r2SCAN run on B2 TiZn (space group Pm-3m) finished: density = 6.18 g/cm³, cohesive energy = 3.31 eV/atom, states at Fermi level = 0.226 per eV per atom
r2SCAN+rVV10 run on Rb2CdSiTe4 (space group C2, monoclinic) finished: formation energy = -0.71 eV/atom
r2SCAN+D4 run on HfZrVTe2 (hafnium zirconium vanadium telluride) (space group I4mm, tetragonal) finished: net magnetic moment = 0.00 μB/atom
r2SCAN run on LiGaSi5As6 (space group P31m, trigonal) finished: bulk modulus = 34 GPa
r2SCAN+U run on Cr2MoO6 (chromium molybdenum oxide) (space group P4_2/mnm, tetragonal) finished: lowest optical vibration at Γ = 105 cm⁻¹
r2SCAN run on Fe4Ru4AlSi7 (iron ruthenium aluminum silicide) (space group P-43m, cubic) finished: shear modulus = 103 GPa, Young's modulus = 272 GPa
AMSET without the carriers' screening of phonons (r2SCAN's bands fitted to HSE06's, with spin-orbit coupling) run on β-V2O5 (space group P21/m), temperature: 900, bands: hse06, carriers: electrons, doping: 19 finished: mobility of electrons at 900 K by AMSET = 3 cm²/(V s), mobility of electrons at 900 K by AMSET along the second-best axis = 3 cm²/(V s), share of polar phonons in the pure crystal's scattering of electrons at 900 K = 99 %, rate at which polar phonons scatter electrons in the pure crystal at 900 K = 429.7 per ps, mobility with 10¹⁹ electrons per cm³ at 900 K by AMSET = 3 cm²/(V s), conductivity with 10¹⁹ electrons per cm³ at 900 K by AMSET = 4 S/cm
r2SCAN run on MgHgSb2 (space group P21/c) finished: density = 6.71 g/cm³, energy above competing phases = 76 meV/atom, cohesive energy = 1.96 eV/atom
r2SCAN+rVV10 run on Bi2Hg4TaF12 (space group P1), wavelength: 633, thickness: 10 finished: contrast of the reflectance between polarisations at 633 nm = 78 points
strained cells' stresses (r2SCAN+rVV10) run on α-As2Te3 (space group C2/m), temperature: 300, carriers: holes, doping: 19 finished: longitudinal modulus, as AMSET was given it = 51 GPa
r2SCAN+rVV10 run on ZnAlAsSe (space group Pmm2, orthorhombic) finished: volume = 22.7 Å³/atom
HSE06 run on GaAl3P4 (space group P-43m) finished: formation energy = -0.68 eV/atom